First-principles data

the gas-phase addition MoO2(acac)2 + H2O → MoO(acac)2(OH)2, acac: acetylacetonate by PW6B95-D3(BJ)//ωB97X-D3(BJ) (remark: not checked against measurements) => H(TS) − H(separated reactants) at 298 K on the singlet (S = 0) surface 112.3 kJ/mol
gas-phase silyl group transfer between RhH(CO)₄ and SiH₄ producing Rh(SiH₃)(CO)₄ and H₂ by r2SCAN-D4//ωB97X-D3(BJ) (remark: not checked against measurements) => H(TS) − H(separated reactants) at 298 K on the singlet (S = 0) surface 194.1 kJ/mol
gas-phase abstraction pathway from VOCl₃ + H to VOCl₂ + HCl by PW6B95-D3(BJ)//ωB97X-D3(BJ) (remark: the same calculation in ωB97M-V missed its lab check on activation energies; a lower saddle may exist) => 298 K activation enthalpy for the doublet channel measured from the separated-reactant asymptote 9.5 kJ/mol
gas-phase metathesis Si(CH₃)₃(N(CH₃)₂) + BH₃ → SiH(CH₃)₂(N(CH₃)₂) + BH₂CH₃ by r2SCAN-D4//ωB97X-D3(BJ) (remark: not checked against measurements) => H(TS) − H(separated reactants) at 298 K on the singlet (S = 0) surface 23.5 kJ/mol